Calculated properties

Q: What does DFT-r2SCAN give for GdRuO4 in C2/c?
A: The zz component of the Gd electric-field-gradient tensor in its principal axis system is -18.5 ×10²¹ V/m², the gadolinium electric field gradient (EFG) asymmetry parameter is 0.07, the Gd quadrupolar coupling magnitude is 570 MHz, the highest zero-field quadrupole resonance frequency of the Gd nuclei is 285 MHz, the zz component of the Ru electric-field-gradient tensor in its principal axis system is 3.84 ×10²¹ V/m² and the ruthenium electric field gradient (EFG) asymmetry parameter is 0.71.

Q: What does r2SCAN+rVV10 give for FrNaHgSe₂ in #67?
A: The cell volume per atom is 33.2 Å3/atom.

Task: estimate the DFT-r2SCAN result for Cu₂ZnHfS₄ in #121.
Answer: energy offset between the first and second valence bands 0.00 eV

Q: What does r2SCAN+rVV10 give for SmErNCl₃ in #12?
A: The cell volume per atom is 22.6 Å3/atom.

Q: What does DFT-r2SCAN give for calcium hexafluorozirconate (CaZrF₆) in #67?
A: The electron density-of-states effective mass is 12 m_e, the conduction-band effective DOS at room temperature is 1e+21 cm⁻³, the energy separation between the two lowest conduction bands is 0.06 eV, the effective hole mass is 3.3 m_e, the valence-band density-of-states effective mass is 3.6 m_e and the valence band effective density of states Nv at room temperature is 1.7e+20 cm⁻³.

Q: What does DFT-r2SCAN give for IrPtZnGa in Pmmm?
A: The unscreened Drude ħω_p is 5.79 eV, the minimum Drude plasma frequency over polarization directions is 4.55 eV, the lowest plasmon frequency is 18.10 eV, the LSPR quality factor −ε′/ε″ (λ = 633 nm) is 0.08, the total solar absorptance of an opaque surface is 41 % and the VLT (10 nm film) is 28 %.

Task: estimate the DFT-r2SCAN result for NbRuPd2 in Pmma.
Answer: avg. Bader charge (Nb) 1.33 e, avg. Bader charge (Ru) -0.65 e and avg. Bader charge (Pd) -0.34 e

Q: What does DFT-r2SCAN give for Mg₂Pd₃Zn₄ in #12?
A: The unscreened Drude ħω_p is 6.27 eV, the minimum Drude plasma frequency over polarization directions is 5.83 eV, the lowest plasmon frequency is 11.39 eV, the LSPR quality factor −ε′/ε″ (λ = 633 nm) is 0.87, the total solar absorptance of an opaque surface is 29 % and the VLT (10 nm film) is 33 %.